Calculations on ordered Hg0.75Cd0.25S (P-43m, cubic) with r²SCAN+rVV10 yield a volume of 25 Å^3/atom.
Calculations on BaCa2P2(10-11) (P-3m1, trigonal) with r²SCAN+rVV10 yield a surface energy per unit area of 0.6 J/m2.
Calculations on Zr2Ta3Ge4 (Pnma) with r²SCAN yield a volume of 17 Å^3/atom.
Calculations on Y2PS (R-3m, rhombohedral) with r²SCAN yield a volume of 22 Å^3/atom.
Calculations on the (100) surface of CaPrNi2O6 (P21/m) with r²SCAN yield a surface energy per unit area of 1.4 J/m2.
With diffusion Monte Carlo on cohesion (with LDA's fixed nodes, against r²SCAN), we obtain for Ca(SCN)2 (C2/c) a diffusion Monte Carlo correction to the cohesive energy of -0.04 eV atom⁻¹.
Calculations on zirconium monogermanide (Pnma, orthorhombic) with r²SCAN yield a shear modulus of 75 GPa and an E-modulus of 190 GPa.
With r²SCAN, we obtain for Y3AlC (Pm-3m) a volume of 23 Å^3/atom.
Calculations on SrCd2As2(10-12) (P-3m1, trigonal) with r²SCAN+rVV10 yield a surface energy per unit area of 0.8 J/m2.
With r²SCAN, we obtain for ordered Sc0.25Ga0.75N(010) (Cm, monoclinic) a surface energy per unit area of 1.6 J/m2.
Calculations on Co21In2B6 (Fm-3m, cubic) with r²SCAN yield a density of 8.70 g/cm3, an energy above the lowest-energy combination of other phases of 60 meV atom⁻¹, a cohesive energy per atom of 4.93 eV atom⁻¹ and a total DOS at the Fermi energy of 0.85 per eV per atom.
Calculations on the (120) surface of VMnGa5 (Cmmm) with r²SCAN yield a surface energy per unit area of 1.2 J/m2.